DFT results

| Crystal | Space group | System | Method | Remark | Result |
|---|---|---|---|---|---|
| the reaction CH3NC(CH3)NCH* → CH3NC(CH3)NC* + H* on Rh(111) | - | - | harmonic transition-state theory on optB88-vdW//rev-vdW-DF2 | the same calculation in rev-vdW-DF2 missed its lab check on barriers; no saddle, as the path falls straight to the products | log10 k_fwd (s⁻¹) at 200 °C 7.9; log10 k_fwd (s⁻¹) at 300 °C 8.8; log10 k_fwd (s⁻¹) at 400 °C 9.5; log10 of the site-normalized backward rate constant in s⁻¹ at unit coverages, 300 °C 5.7 |
| isolated Fe⁰–Ga⁰ atom pair | - | lowest-energy state found, separate α and β spatial orbitals | scalar-relativistic r²SCAN | - | Nα − Nβ at R = 1.2 Å 3; Nα − Nβ at R = 1.3 Å 3; Nα − Nβ at R = 1.4 Å 3; Nα − Nβ at R = 1.5 Å 3; Nα − Nβ at R = 1.6 Å 3 |
| solid Zr(hmds)(C5H5)Cl2 | - | molecular crystal, space group P-1, Z = 2 in the primitive cell, hypothetical structure based on the Ti analogue | r²SCAN-D4//rev-vdW-DF2 | the same calculation in rev-vdW-DF2 missed its lab check on differences between like compounds | sublimation energy excluding zero-point and thermal contributions 105.6 kJ/mol; Δ_subH at 298 K (approximated by static Δ_subE − 2RT) 100.6 kJ/mol; static sublimation energy (D4 dispersion term only) 67.8 kJ/mol |
| an O vacancy with added H near the interface of amorphous HfO2 on amorphous InGa3Zn2O8 | - | 1.0 Å into the amorphous HfO2 from interface 1 | HISS | one site in one model; one charge is only metastable; the passivant doesn't stay bonded at the defect; includes a wider rearrangement of the stack; the same calculation in HSE06 missed its lab check | Et − Ev (+3/+1), a-InGa3Zn2O8 4.17 eV |
| hafnium oxide (HfO2) | P2_1/c, monoclinic | (010) cleavage, isostructural with baddeleyite, a < b < c, beta = 100 deg, cleavage plane between adjacent O layers 0.08 Å apart in the bulk | r2SCAN meta-GGA | on a k-mesh that may miss the band edges | theoretical band-gap energy at an unrelaxed cleavage opening of 1.05 Å 3.22 eV; theoretical band-gap energy at an unrelaxed cleavage opening of 1.4 Å 2.96 eV; theoretical band-gap energy at an unrelaxed cleavage opening of 1.9 Å 2.68 eV; theoretical band-gap energy at an unrelaxed cleavage opening of 2.6 Å 2.49 eV; theoretical band-gap energy at an unrelaxed cleavage opening of 3.6 Å 2.45 eV |
| β-silicon nitride | - | Ag interstitial defect, total magnetization (μB): 0 for q = -1, 1 for q = -2 | DD-r²SCAN | one charge is never the lowest (negative U); from an extrapolated curve; such barriers missed their lab check, and real ones can be far lower | classical barrier for electron capture at charge state -1 (configuration-coordinate diagram) 0.41 eV; Marcus barrier height for electron trapping at the defect with charge -1 0.17 eV; Marcus hole-capture barrier, q = -2 1.77 eV |
| amorphous indium gallium zinc oxide with an atomic ratio of In:Ga:Zn = 1:1:2 | - | Zn atom (bonded to 3 O; to 4 O without the defect; 2.50 Å from the defect) at an O vacancy holding one H (charge +1; as H on metal; the missing O was bonded to 1 In and 3 Zn; nearest metals Zn at 1.8 Å, In at 2.1 Å, Zn at 2.3 Å, Zn at 2.5 Å and Zn at 3.6 Å) | r2SCAN meta-GGA | such values missed their lab check; a learned potential made the glass | QCC C_Q for Zn-67 48.0 MHz; asymmetry ηQ of the quadrupole coupling tensor 0.48 |
| aqueous cleavage of the Sb-O bond of Sb(OH)2-OSb(OH)2 (a cluster model of the native oxide of a III-V compound of Sb) by HF2⁻ | - | 1 M etchant, 3 more waters treated explicitly, associative channel | B3LYP-D4/C-PCM | this method missed its lab check | Gibbs free energy at 25 °C of the upper point relative to the lower point (points taken from the ωB97M-V barrier) 20.2 kJ/mol |